DFT results

With r2SCAN on HSE06 geometries, we obtain for N on O's site next to a vacancy of La in hexagonal La2O3 (P-3m1) (charge -3, spin 1/2, on the O site with 6 La at a mean 2.73 Å, about C1 symmetry, nucleus: La with 6 O at 2.38 to 2.75 Å and 1 N at 2.74 Å, 2.74 Å from the atom with the most spin, mean of 2 alike) (remark: the isotropic part lacks core polarization) an isotropic part of the ¹³⁹La hyperfine tensor of -17.1 MHz and a lanthanum-139 axial hyperfine parameter b (with A∥ = a + 2b) of 1.82 MHz.